DFT results

beta-Li2TiO3 in C2/c | r²SCAN+U, harmonic | lowest optical phonon at Γ (negative if imaginary) by r2SCAN+U: 91 cm⁻¹ | highest phonon at Γ without the LO shift by r2SCAN+U: 737 cm⁻¹ | lowest phonon among the waves that double the cell (negative if imaginary) by r2SCAN+U: 64 cm⁻¹ | most imaginary phonon (negative, or 0 if there is none) by r2SCAN+U: 0 cm⁻¹ | top of the phonon spectrum by r2SCAN+U: 775 cm⁻¹ | mean phonon frequency by r2SCAN+U: 387 cm⁻¹
Al2YSi2 in P-3m1 | r²SCAN+rVV10 | formation energy: -0.42 eV per atom
Tl2PdLi3 in P4/mmm | GGA-PBEsol | phonon-limited resistivity at 300 K along the best direction: 10.61 μΩ cm | ratio of the highest to the lowest resistivity by direction: 1.43 | phonon-limited resistivity at 77 K by Ziman's formula: 2.47 μΩ cm | rise of the phonon-limited resistivity with temperature at 300 K: 0.35 % per K | Drude lifetime of the electrons at 300 K: 8.3 fs | plasma energy in PBEsol: 7.09 eV
TaCoSr2O6 in Fm-3m | r²SCAN, of the electrons alone, at long wavelengths | refractive index: 2.366 | birefringence: 0.000
YBC in Cmcm | r²SCAN+rVV10 | share of sunlight that a flat surface absorbs: 53 % | plasmonic quality −ε1/ε2 at 633 nm: 0.00 | reflectance at 633 nm: 45 % | transmittance of daylight through a film 10 nm thick: 37 % | contrast of the reflectance between polarisations at 633 nm: 20 points | mean ε2 of the transitions between bands from 800 to 2500 nm: 14.9
LiNbO3-type GaFeO3 in R3c, transition: Néel | r²SCAN+U fit to orders | Curie-Weiss temperature by the fit to orders: -605 K | magnon bandwidth by the fit to orders: 61 meV | magnon speed by the fit to orders: 20.8 km/s
Pt3IrSr4 in Pmma | r²SCAN+rVV10 | volume: 27.1 Å³ per atom
BiOAt in R-3m | r²SCAN+rVV10 | volume: 26.4 Å³ per atom